Simulation summary

tetragonal SrMgTaPt$_2$ (I-4m2, no. 119) was studied in HSE12s, where its lowest zone-center optical phonon frequency (negative if imaginary) equals 99.11 1/cm. tetragonal HfWGeSi$_3$ (P4mm, no. 99) was studied in PET-OMAD-S (machine-learned potential), where its lowest zone-center optical phonon frequency (negative if imaginary) equals 115.2 1/cm. Within PBEsol, tetragonal SrFI (P4/nmm, no. 129) is found to have a lowest zone-center optical phonon frequency (negative if imaginary) of 57.45 1/cm, a one-third of the trace of the high-frequency dielectric tensor of 3.654, an orientation-averaged phonon thermal conductivity at 300 K of 2.170 W m-1 K-1, an in-plane (⊥ c) lattice thermal conductivity at 300 K of 2.961 W m-1 K-1, a lattice thermal conductivity in the c direction at 300 K of 0.588 W m-1 K-1 and an orientation-averaged phonon thermal conductivity at 300 K for isotopically pure material of 2.171 W m-1 K-1. GeSi13 (R3m) was studied in r²SCAN, where its lowest zone-center optical phonon frequency (negative if imaginary) equals 61.67 1/cm, its orientation-averaged phonon thermal conductivity at 300 K equals 79.05 W m-1 K-1, its in-plane (⊥ c) lattice thermal conductivity at 300 K equals 93.32 W m-1 K-1, its lattice thermal conductivity in the c direction at 300 K equals 50.50 W m-1 K-1 and its orientation-averaged phonon thermal conductivity at 300 K for isotopically pure material equals 86.38 W m-1 K-1. Within PBEsol, orthorhombic ordered MgS$_{0.25}$Te$_{0.75}$ (Amm2, no. 38) is found to have a lowest zone-center optical phonon frequency (negative if imaginary) of 37.09 1/cm, a one-third of the trace of the high-frequency dielectric tensor of 5.384 and a directionally averaged long-wavelength refractive index of 2.320. orthorhombic tridymite (SiO$_2$) (C222$_1$, no. 20) (-2% uniaxial strain along [001]) was studied in PBEsol, where its lowest zone-center optical phonon frequency (negative if imaginary) equals 50.23 1/cm. Within SevenNet-0 (machine-learned potential), tetragonal CaBeF$_4$ (I4$_1$/a, no. 88) is found to have a lowest zone-center optical phonon frequency (negative if imaginary) of 133.0 1/cm. Within r2SCAN+rVV10, rhombohedral GeSe (R-3m, no. 166) is found to have a lowest zone-center optical phonon frequency (negative if imaginary) of 69.24 1/cm. Within MACE-MPA-0+D3(BJ) (machine-learned potential), monoclinic BaOCl (C2/m, no. 12) is found to have a lowest zone-center optical phonon frequency (negative if imaginary) of 70.75 1/cm. Within PBEsol, orthorhombic PdSb$_2$ (Pnnm, no. 58) is found to have a lowest zone-center optical phonon frequency (negative if imaginary) of 69.44 1/cm, an electron-phonon mass enhancement parameter λ of 0.342 and an electron MFP at 300 K of 9.937 nm. trigonal TaMoN$_2$ (P321, no. 150) was studied in PBEsol, where its lowest zone-center optical phonon frequency (negative if imaginary) equals 105.2 1/cm. monoclinic HfSn$_2$PtS$_8$ (C2/m, no. 12) (+3% biaxial strain in the (100) plane, other dimensions held) was studied in PBEsol, where its lowest zone-center optical phonon frequency (negative if imaginary) equals -56.35 1/cm. Within PET-MAD-S 1.6 (machine-learned potential), rhombohedral BaSiF$_6$ (R-3m, no. 166) (+2% uniaxial strain along [0001]) is found to have a lowest zone-center optical phonon frequency (negative if imaginary) of -44.84 1/cm. Within PET-OMat-S (machine-learned potential), tetragonal HgSnN$_2$ (I-42d, no. 122) is found to have a lowest zone-center optical phonon frequency (negative if imaginary) of 53.51 1/cm. Within Stillinger-Weber (force field), Cd2Zn2Se3Te (Pm) (+6.75% shear strain between [001] and [010]) is found to have a lowest zone-center optical phonon frequency (negative if imaginary) of 69.29 1/cm. monoclinic H$_4$CrO$_2$Br$_2$ (C2/m, no. 12) was studied in PBEsol, where its lowest zone-center optical phonon frequency (negative if imaginary) equals 35.05 1/cm.